DFT results

TaN in Fm-3m, free-standing 1.09 nm thick (110) film, 7 atomic layers by DFT-r2SCAN (remark: this method missed its lab check on elements' work functions; magnetic here, unlike the bulk, perhaps spuriously) => work function 4.24 eV